Simulation summary

We ran transition-state theory on r2SCAN+rVV10 on the reaction O-H* + MoCl5 → O-MoCl4* + HCl at a full inhibitor layer of benzoic acid (bound by PhCOOH + OH* → C7H5O2* + H2O; 4.5 per nm²), less one molecule per cell, on amorphous Al2O3 with 7.2 OH per nm² (1.11 nm² cell, gas at 10 Pa) (remark: not checked against measurements; an unconfirmed saddle; one patch of a glass that a learned potential made; other bonds change too; the slab has a lower form; with estimated vibrations) and found that its log₁₀ of the net reaction rate per surface site (s⁻¹) at 250 °C, side reactions ignored is -1.1, its log₁₀ of the net reaction rate per surface site (s⁻¹) at 400 °C, side reactions ignored is -1.2 and its log₁₀ of the net reaction rate per surface site (s⁻¹) at 550 °C, side reactions ignored is -1.2. We ran transition-state theory on r2SCAN+rVV10 on the reaction Ta(NtBu)(NMe2)3 → Ta(NtBu)(NMe2)2* + NMe2* (Ta(NtBu)(NMe2)3 = (tert-butylimido)tris(dimethylamido)tantalum) on clean Cu(111) (1.48 nm² cell, gas at 10 Pa) (remark: this method missed its lab check on sticking probabilities; the product can fall back, so it assumes a further step that takes 1 s) and found that its log₁₀ of the net reaction rate per surface site (s⁻¹) at 150 °C, side reactions ignored is 1.8, its log₁₀ of the net reaction rate per surface site (s⁻¹) at 250 °C, side reactions ignored is 1.7, its log₁₀ of the net reaction rate per surface site (s⁻¹) at 350 °C, side reactions ignored is -0.8 and its log₁₀ of the net reaction rate per surface site (s⁻¹) at 450 °C, side reactions ignored is -2.8. We ran transition-state theory on r2SCAN+rVV10 on the reaction O-[C3H9Si]* + HfCl4 → O-HfCl3* + [C3H9Si]Cl at a full inhibitor layer of (dimethylamino)trimethylsilane (bound by SiMe3(NMe2) + H* → SiC3H9* + C2H7N; 3.3 per nm²) on Si0.5Ge0.5(100) with OH on each dimer's Si and H on its Ge, on alternate sides of the row (1.22 nm² cell, gas at 10 Pa) (remark: not checked against measurements; a higher saddle may lie on the way; one random arrangement of the alloy; with estimated vibrations) and found that its log₁₀ of the net reaction rate per surface site (s⁻¹) at 150 °C, side reactions ignored is -28.0, its log₁₀ of the net reaction rate per surface site (s⁻¹) at 250 °C, side reactions ignored is -22.7 and its log₁₀ of the net reaction rate per surface site (s⁻¹) at 350 °C, side reactions ignored is -19.1. We ran transition-state theory on HSE06-D3(BJ)//r2SCAN+rVV10 on the reaction Mo(CO)6 → Mo(CO)5* + CO on alpha-cristobalite SiO2(101) with 4.9 surface Si-H sites/nm² (1.63 nm² cell, gas at 10 Pa) (remark: r2SCAN+rVV10 missed its lab check on sticking probabilities; a lower path may exist; the saddle may be that of another motion) and found that its log₁₀ of the net reaction rate per surface site (s⁻¹) at 150 °C, side reactions ignored is -12.3, its log₁₀ of the net reaction rate per surface site (s⁻¹) at 250 °C, side reactions ignored is -9.8, its log₁₀ of the net reaction rate per surface site (s⁻¹) at 350 °C, side reactions ignored is -8.1 and its log₁₀ of the net reaction rate per surface site (s⁻¹) at 450 °C, side reactions ignored is -6.8. When the reaction Hf(NEtMe)4 → C12H31HfN4* + H* (by C-H scission; Hf(NEtMe)4 = tetrakis(ethylmethylamido)hafnium) at a full inhibitor layer of aniline (bound by aniline → C6H6N* + ½ H2; 2.7 per nm²) on bare W(110) (1.48 nm² cell, gas at 10 Pa) is calculated with transition-state theory on r2SCAN+rVV10 (remark: not checked against measurements; a product has no bond to the surface, and might desorb; assumes that the H is carried off; with estimated vibrations), the log₁₀ of the net reaction rate per surface site (s⁻¹) at 150 °C, side reactions ignored is -4.5, the log₁₀ of the net reaction rate per surface site (s⁻¹) at 250 °C, side reactions ignored is -5.1 and the log₁₀ of the net reaction rate per surface site (s⁻¹) at 350 °C, side reactions ignored is -5.4. We ran transition-state theory on rev-vdW-DF2//r2SCAN+rVV10 on the reaction Ru(tmm)(CO)3 → Ru(tmm)(CO)2* + CO* (Ru(tmm)(CO)3 = tricarbonyl(trimethylenemethane)ruthenium) at a full inhibitor layer of benzenethiol (bound by PhSH → C6H5S* + ½ H2; 1.9 per nm²) on clean Ru(0001) (1.57 nm² cell, gas at 10 Pa) (remark: not checked against measurements; from a constrained structure, not a true saddle; the inhibitors move aside, over an unknown barrier; the product can fall back, so it assumes a further step that takes 1 s; the top may be a constrained point on the way into the layer; with estimated vibrations) and found that its log₁₀ of the net reaction rate per surface site (s⁻¹) at 150 °C, side reactions ignored is -8.1, its log₁₀ of the net reaction rate per surface site (s⁻¹) at 250 °C, side reactions ignored is -9.3 and its log₁₀ of the net reaction rate per surface site (s⁻¹) at 350 °C, side reactions ignored is -10.1. We ran transition-state theory on optB88-vdW//r2SCAN+rVV10 on the reaction O-[C3H9Si]* + MoO2Cl2 → O-MoO2Cl* + [C3H9Si]Cl at a full inhibitor layer of (dimethylamino)trimethylsilane (bound by SiMe3(NMe2) + H* → SiC3H9* + C2H7N; 3.0 per nm²) on hydroxylated ZrO2(-111) in the monoclinic phase, with 4.5 bridging OH/nm² (1.33 nm² cell, gas at 10 Pa) (remark: not checked against measurements; from a constrained structure, not a true saddle; the top may be a constrained point on the way into the layer; with estimated vibrations) and found that its log₁₀ of the net reaction rate per surface site (s⁻¹) at 250 °C, side reactions ignored is -9.1, its log₁₀ of the net reaction rate per surface site (s⁻¹) at 400 °C, side reactions ignored is -7.5 and its log₁₀ of the net reaction rate per surface site (s⁻¹) at 550 °C, side reactions ignored is -6.5. When the reaction C2H2N3* + H2O → triazole + OH* at a full inhibitor layer of 1,2,4-triazole (bound by triazole + NH2* → C2H2N3* + NH3; 3.4 per nm²) on a-Si3N4 surface bearing 4.3 NH2 groups and 4.3 NH groups per nm² (1.16 nm² cell, gas at 10 Pa) is calculated with transition-state theory on ωB97M-V//r2SCAN+rVV10 (remark: r2SCAN+rVV10 missed its lab check on layers' densities and losses; a higher saddle may lie on the way; a lower path may exist; its edge-sharing tetrahedra may be unusually reactive; one patch of a glass that a learned potential made; the loss may only thin the layer; the slab has a lower form), the log₁₀ of the net reaction rate per surface site (s⁻¹) at 150 °C, side reactions ignored is -19.8, the log₁₀ of the net reaction rate per surface site (s⁻¹) at 250 °C, side reactions ignored is -16.1, the log₁₀ of the net reaction rate per surface site (s⁻¹) at 350 °C, side reactions ignored is -13.5 and the log₁₀ of the net reaction rate per surface site (s⁻¹) at 450 °C, side reactions ignored is -11.6.